Computed values

double perovskite RuDySr₂O₆, (101̄) surface, top layer O, then O and O | DFT-r2SCAN (remark: 4f moments left out) | moment within spheres of topmost atoms (Ru) 1.37 μB
Sn₂Mn (I4/mcm), (101) surface, top layer Sn, then Mn | DFT-r2SCAN | moment within spheres of topmost atoms (Mn) 3.91 μB
Mn₃Ni₂O₈ (C2/m), (110) surface, top layer O, then O and Ni | r²SCAN+U | moment within spheres of topmost atoms (Ni) 1.60 μB | moment within spheres of topmost atoms (Mn) 2.41 μB
Sr2MnTiO6 (Fm-3m), (110) surface, ending in half a plane of O over Sr2MnTiO2 | r²SCAN+U | moment within spheres of topmost atoms (Mn) 2.37 μB
V₆Fe₄Mn₃O₂₄ (P1̄), (010) surface, top layer O (out of FeO₃), then FeO₂ (out of FeO₃) and V | r²SCAN+U | moment within spheres of topmost atoms (Fe) 3.77 μB | moment within spheres of topmost atoms (Mn) 4.03 μB
VMnLa₂O₆ (P2₁/c), (101̄) surface, top layer O, then O and O | r²SCAN+U | moment within spheres of topmost atoms (Mn) 4.03 μB | moment within spheres of topmost atoms (V) 0.81 μB
UPdGe (Pnma), (101) surface, ending in U2PdGe over PdGe | DFT-r2SCAN | moment within spheres of topmost atoms (U) 2.55 μB
Nb₂NiO₆ (P4₂/mnm), (001) surface, top layer half a layer of NiO₂, then NbO₂ | r²SCAN+U | moment within spheres of topmost atoms (Ni) 1.62 μB
MoGdO₄ (I4₁/amd), (101) surface, top layer Gd, then 2 O | r²SCAN+U | moment within spheres of topmost atoms (Gd) 6.81 μB | moment within spheres of topmost atoms (Mo) 0.42 μB
ScMgCo4 (F-43m), (100) surface, ending in half a plane of Mg over 2 Co | DFT-r2SCAN | moment within spheres of topmost atoms (Co) 1.81 μB | moment within spheres of topmost atoms (Sc) 0.42 μB
CrF₄ (C2/c), (110) surface, top layer F, then F, F, F, F and F | r²SCAN+U+rVV10 | moment within spheres of topmost atoms (Cr) 1.55 μB
Mn₃Sb₄N₄H₁₀O₂S₈ (P1̄), (001) surface, top layer Sb, then S, S, Sb and S | r²SCAN+rVV10 | moment within spheres of topmost atoms (Mn) 4.08 μB
double perovskite GdSr₂SbO₆, (101̄) surface, top layer O, then O and O | DFT-r2SCAN | moment within spheres of topmost atoms (Gd) 6.75 μB
TbCo3B2 (P6/mmm), (11-20) surface, ending in half a plane of Co over TbCoB2 | DFT-r2SCAN (remark: 4f moments left out) | moment within spheres of topmost atoms (Co) 1.38 μB
NaCaMn₂H₂P₃O₁₂ (C2/c), (010) surface, top layer Na, then half a layer of H₄O₄ and 2 O | r²SCAN+U | moment within spheres of topmost atoms (Mn) 4.17 μB
Th2S3-type Ti₂O₃ (Pnma), (101) surface, top layer O, then O and Ti | r²SCAN+U | moment within spheres of topmost atoms (Ti) 0.66 μB